Calculations on CaMgPd2Si2 (P-3m1) with DFT-r2SCAN yield a ρ × λ parallel to the c axis of 48.04 10⁻¹⁶ Ω m².
Calculations on Y2Rh3Ge (R-3m) with DFT-r2SCAN yield a ρ × λ parallel to the c axis of 8.250 10⁻¹⁶ Ω m².
Calculations on Ba2Sr2Pd (P4/mmm) with DFT-r2SCAN yield a ρ × λ parallel to the c axis of 44.21 10⁻¹⁶ Ω m².
With DFT-PBEsol, we obtain for InAl2 (I4/mmm) a ρ × λ parallel to the c axis of 6.551 10⁻¹⁶ Ω m².
Calculations on LaIrSb (I4_1md) with DFT-r2SCAN yield a ρ × λ parallel to the c axis of 41.19 10⁻¹⁶ Ω m².
Calculations on Zr4NiGa (I422) with DFT-r2SCAN yield a ρ × λ parallel to the c axis of 13.31 10⁻¹⁶ Ω m².
Calculations on Ga3SbTe2 (P-3m1) with DFT-r2SCAN yield a ρ × λ parallel to the c axis of 14.89 10⁻¹⁶ Ω m².
Calculations on Ta2TiWC2 (P3m1) with DFT-PBEsol yield a ρ × λ parallel to the c axis of 71.50 10⁻¹⁶ Ω m².
Calculations on SrIr2In2 (I4/mmm) with DFT-r2SCAN yield a ρ × λ parallel to the c axis of 13.83 10⁻¹⁶ Ω m².
Calculations on LaZnSi (I-4m2) with DFT-r2SCAN (remark: doubtful) yield a ρ × λ parallel to the c axis of 17.30 10⁻¹⁶ Ω m².
Calculations on La2AgSi3 (P-6m2) with DFT-r2SCAN yield a ρ × λ parallel to the c axis of 56.92 10⁻¹⁶ Ω m².
Calculations on Y3AlN (Pm-3m) ((111) biaxial strain, ε∥ = +1.6%, ε⊥ = 0) with DFT-r2SCAN yield a ρ × λ parallel to the c axis of 22.43 10⁻¹⁶ Ω m², an E(ε) − E(0) of 7.824 meV atom⁻¹ and a mean in-plane normal stress in the tension-positive convention of 3.469 GPa.
With DFT-r2SCAN, we obtain for Ba2ZnCu (P4/mmm) a ρ × λ parallel to the c axis of 11.97 10⁻¹⁶ Ω m².
Calculations on KRh2P2 (I4/mmm) with DFT-PBEsol yield a ρ × λ parallel to the c axis of 173.7 10⁻¹⁶ Ω m².
With DFT-PBEsol, we obtain for PdPtSn4 (P4/mmm) a ρ × λ parallel to the c axis of 12.76 10⁻¹⁶ Ω m².
With DFT-r2SCAN, we obtain for Pd2Cu3In (P-62m) (on the lattice of Au2Cu3In) a ρ × λ parallel to the c axis of 12.18 10⁻¹⁶ Ω m².